Simulation summary

Formula & Case & Theory & Remark & Result \\
\hline
the reaction CO* → C* + O* on Ni-terminated δ-Ni2Si(100) (axes b < a < c) precovered with 5.7 CO per nm² & 1.05 nm² cell & optB88-vdW//rev-vdW-DF2 & not checked against measurements & ΔE_r (each adsorbed species calculated separately) 1.50 eV \\
the reaction Co(tmeda)* → Co(CH3N(CH2)CH2CH2N(CH3)CH3)* + H* on Co/Si-terminated CoSi2(110) & tmeda: tetramethylethylenediamine & rev-vdW-DF2 & this method puts whole depositions too far uphill & ΔE_r (each adsorbed species calculated separately) -0.03 eV \\
RuAl(110) with 1.0 F per nm² on its terrace & etch step *RuF + *F → RuF2(g) (the Ru is an adatom, and takes F from the terrace), 1.00 nm² cell & r²SCAN+rVV10 & not checked against measurements; r2SCAN+rVV10's magnetism here may be an artefact; the product is barely a minimum & surface reaction energy before product desorption 1.02 eV \\
decomposition of CH3CCH2* into CH2CCH2* and H* over the Mo/Si-terminated (110) facet of MoSi2 in its tetragonal phase & - & RPBE//rev-vdW-DF2 & not checked against measurements & ΔE_r (each adsorbed species calculated separately) 0.08 eV \\
Si(CH3)3(OH)* → Si(CH3)3* + OH* on W(110) & - & r²SCAN+rVV10//rev-vdW-DF2 & not checked against measurements & ΔE_r (each adsorbed species calculated separately) -0.87 eV \\
CH3C(CH2)CH2* → CH3C(CH)CH2* + H* on Al/Cu-terminated η2-CuAl(001) (axes b < c < a) & - & RPBE//rev-vdW-DF2 & not checked against measurements & ΔE_r (each adsorbed species calculated separately) 0.46 eV \\
surface reaction CC(O)O_ads → CO2_ads + C_ads over Pt(111) & - & RPBE//rev-vdW-DF2 & not checked against measurements & ΔE_r (each adsorbed species calculated separately) -0.91 eV \\
GaN(0001) with θ(OH) = 0.75 and θ(H2O) = 0.25 per top-layer Ga atom & reaction O-H* + Si2Cl6 → O-Si(SiCl3)Cl2* + HCl (first ligand exchange; SiCl3 = trichlorosilyl), 1.05 nm² surface cell & r²SCAN+rVV10 & not checked against measurements; the polar slab has an unscreened field & E(separated products) − E(separated reactants) -0.64 eV \\
reaction Ti(CH3)(NH2)Cp2* + H* → Ti(NH2)Cp2* + CH4* on N/Ti-terminated TiN(100) & - & rev-vdW-DF2 & this method puts whole depositions too far uphill & ΔE_r (each adsorbed species calculated separately) -1.60 eV \\
As2Se3 in the amorphous state & reaction Se-Se + HCl → Se-Cl + H-Se of one molecule with one Se-Se bond, search over bonds of this kind, lowest result & PBE0-D3(BJ) on r²SCAN+rVV10 geometries & the same calculation in r2SCAN+rVV10 missed its lab check on reaction energies; a learned potential made the glass; includes a settling of the glass itself & Δ_rE relative to the infinitely separated molecule and glass, negative if exoergic 0.19 eV \\
amorphous HfO2 & reaction Hf-O + H2S → Hf-SH + H-O of one molecule with one Hf-O bond, at one 2.01 Å bond picked as typical, with the attacked Hf bonded to 5 O, and the leaving O to 3 Hf at angles of 104° and 137° to the bond & PBE0-D3(BJ) on r²SCAN+rVV10 geometries & the same calculation in r2SCAN+rVV10 missed its lab check on reaction energies; a learned potential made the glass; other bonds change too; the search is unsure in glasses with a metal; the attacked bond doesn't fully break & Δ_rE relative to the infinitely separated molecule and glass, negative if exoergic 2.01 eV \\
otherwise H-saturated Si(110) & reaction Cl* + H* → HCl(g) (recombinative desorption) at two top atoms that face each other across a trough (Si-Cl and Si-H), 1.25 nm² surface cell & RPBE//r²SCAN+rVV10 & not checked against measurements & energy of reaction to the separated products 2.61 eV; ΔE_rxn (adsorbed products, before desorption) 2.61 eV; desorption energy of the gaseous product -0.01 eV \\
Al2SiO5 in the amorphous state & reaction Si-O + H2 → Si-H + H-O of one molecule with one Si-O bond, at a representative 1.64 Å Si–O bond, with the attacked Si coordinated by 4 O, and the leaving O by 1 Si and 2 Al at 128° and 132° to that bond & r²SCAN+rVV10 & this method missed its lab check on reaction energies; a learned potential made the glass; other bonds change too; the search is unsure in glasses with a metal & Δ_rE relative to the infinitely separated molecule and glass, negative if exoergic 1.47 eV \\
reaction Ni(tmeda)Cl2* + Al(CH3)2Cl* → Ni(tmeda)Cl* + Al(CH3)2Cl2* on Al-terminated NiAl(100) & tmeda: tetramethylethylenediamine & RPBE//rev-vdW-DF2 & this method puts whole depositions too far uphill & ΔE_r (each adsorbed species calculated separately) -0.11 eV \\
hydroxylated α-cristobalite SiO2(101) (single silanols, 4.9 OH/nm²) & reaction O-H* + Mg(EtCp)2 → O-Mg(EtCp)* + EtCpH (first ligand exchange), 1.63 nm² supercell & r²SCAN+rVV10 & not checked against measurements & net energy change from isolated reactants to isolated products -0.24 eV; reaction energy from separated reactants to separated products at the most favorable site found -1.02 eV; pre-desorption reaction energy E_rxn (vs. separated reactants) -1.43 eV; desorption energy of the gas-phase product 1.19 eV \\
reaction AlH2(Cp)* → AlH2* + (Cp)* on Al-terminated Ni2Al3(10-11) & - & r²SCAN+rVV10//rev-vdW-DF2 & this method puts whole depositions too far uphill; an adsorbate's ring lies on the surface, and has nearly left its metal & ΔE_r (each adsorbed species calculated separately) -0.31 eV \\
La2Si2O7 in the amorphous state & reaction Si-O + HBr → Si-Br + H-O of one molecule with one Si-O bond, mean value for 2 representative bonds & r²SCAN on r²SCAN+rVV10 geometries & the same calculation in r2SCAN+rVV10 missed its lab check on reaction energies; a learned potential made the glass; the search is unsure in glasses with a metal; many such bonds gave no path & Δ_rE relative to the infinitely separated molecule and glass, negative if exoergic 1.33 eV \\
loss of one H atom from adsorbed Hf(NH2)F to the Hf/N-terminated HfN(100) surface, leaving Hf(NH)F* and H* & - & optB88-vdW//rev-vdW-DF2 & this method puts whole depositions too far uphill & ΔE_r (each adsorbed species calculated separately) -0.43 eV \\
fluorinated α-Al2O3(0001) with 5.1 terminal and 5.1 bridging F per nm² & etch step *AlF2 + *O + HF(g) + H2O(g) → *AlF2-F + *O-H + H2O(g) (HF splitting its H-F bond over AlF2 and O, with H2O as the proton's relay), 1.37 nm² surface cell & HSE06-D3(BJ)//r²SCAN+rVV10 & not checked against measurements; other bonds change too; the product isn't quite the equation's & net energy change from isolated reactants to isolated products -0.27 eV; energy change on forming the adsorbed products from the separated reactants -1.36 eV \\
loss of one Cl atom from adsorbed SiCl2OCH(CH3)2 to the Si/Ti-terminated Ti5Si3(0001) surface, leaving SiClOCH(CH3)2* and Cl* & - & r²SCAN+rVV10//rev-vdW-DF2 & not checked against measurements; run without spin, with rev-vdW-DF2's change with spin added; the program warned about an electronic state & ΔE_r (each adsorbed species calculated separately) -1.36 eV \\
the reaction AlH3* + CuI* → AlH3I* + Cu* on Al/Cu-terminated θ-CuAl2(101) & - & r²SCAN+rVV10//rev-vdW-DF2 & this method puts whole depositions too far uphill & ΔE_r (each adsorbed species calculated separately) 0.21 eV \\
AlHF* → AlH* + F* over the clean Al-terminated D023-ZrAl3(110) surface & - & r²SCAN+rVV10//rev-vdW-DF2 & this method puts whole depositions too far uphill & ΔE_r (each adsorbed species calculated separately) 0.06 eV \\
Co(0001) with a terrace Cl coverage of 4.8 nm⁻² & etch step *CoCl + *Cl → CoCl2(g) (the Co is an adatom, and takes Cl from the terrace), 0.84 nm² surface cell & rev-vdW-DF2//r²SCAN+rVV10 & not checked against measurements; the open-shell product is less sure & net reaction energy after product desorption 2.99 eV; product desorption energy 3.13 eV; desorption energy of the gaseous product from its lowest adsorbed form found 3.23 eV \\
reaction SiH2I2* → SiHI2* + H* on Si-terminated PtSi(011) (axes b < a < c) precovered with 3.8 CH3 per nm² & surface cell area 1.58 nm² & r²SCAN+rVV10//rev-vdW-DF2 & not checked against measurements & ΔE_r (each adsorbed species calculated separately) -1.65 eV \\